DFT results

Task: estimate the r2SCAN+D3(BJ)-ATM result for Cd_Ca in Ba2CaRuO6 (Fm-3m) (1 in 4) (remark: not the ground state).
Answer: substitution energy E_sub 4.46 eV

Task: estimate the AM05 result for Ag_Mg in cubic MgO2 (1 in 16) (remark: doubtful: it includes the strain energy of another functional's geometry).
Answer: substitution energy E_sub 6.32 eV

Task: estimate the vdW-DF2 result for B substituting for Ge (next to 2 S and 4 Se) in Sn2Ge2SSe7 (Pm) (1 in 4).
Answer: substitution energy E_sub -0.69 eV

Task: estimate the MACE-MPA-0 (machine-learned potential) result for Pt_Zn in ZnTe (1 in 16).
Answer: substitution energy E_sub 1.15 eV

Q: What does r2SCAN meta-GGA give for Te_S (next to 1 Cu and 3 Ti) in Cu2Ti3CrS8 (R-3m) (1 in 16) (remark: not the ground state)?
A: The substitution energy E_sub is 1.73 eV.

Task: estimate the DFT (PBEsol) result for Ti substituting for Hf in HfGeO4 (I41/a) (1 in 4).
Answer: substitution energy E_sub 2.22 eV

Q: What does HSE06 hybrid DFT give for Co_Fe in Nb2Fe (I4/mcm) (1 in 8)?
A: The substitution energy E_sub is -1.13 eV.

Task: estimate the DFT-LDA result for Cl_S (next to 1 Pt and 2 Sn) in Sn2PtS6 (C2/m) (1 in 18) (remark: doubtful: it includes the strain energy of another functional's geometry).
Answer: substitution energy E_sub 0.10 eV

Task: estimate the MACE-MPA-0 (machine-learned potential) result for Pd_Cu (site 3 of 3) in Ti3Cu4Al (Pmm2) (1 in 16).
Answer: substitution energy E_sub -0.97 eV

Task: estimate the rev-vdW-DF2 result for Sb substituting for Sn in NbMoSn4 (I4/mcm) (1 in 16) (remark: doubtful: it includes the strain energy of another functional's geometry).
Answer: substitution energy E_sub -0.13 eV

Q: What does optB88-vdW give for F substituting for O (next to 1 Fe) in K2NaFeO3 (Cmme) (1 in 12) (remark: doubtful: it includes the strain energy of another functional's geometry)?
A: The substitution energy E_sub is -1.01 eV.

Q: What does r2SCAN meta-GGA give for Ge substituting for Al in AgCd2AlS4 (I-42m) (1 in 4)?
A: The substitution energy E_sub is 3.37 eV.

Q: What does MACE-MPA-0 (machine-learned potential) give for Rh_Mg in chalcopyrite MgSiAs2 (1 in 16)?
A: The substitution energy E_sub is 1.35 eV.

Task: estimate the r2SCAN meta-GGA result for a vanadium-on-gallium substitution in MnGaGe (P4/nmm) (1 in 8) (remark: doubtful).
Answer: substitution energy E_sub -0.27 eV

Task: estimate the DFT (PBEsol) result for Hf_Mo (site 3 of 5) in TaWMo14 (P4/mmm) (1 in 28).
Answer: substitution energy E_sub -0.46 eV

Task: estimate the HSE06+D3(BJ) result for N_S (4-fold site) in BiSbOS2 (Cmme) (1 in 12) (remark: doubtful: it includes the strain energy of another functional's geometry).
Answer: substitution energy E_sub 3.60 eV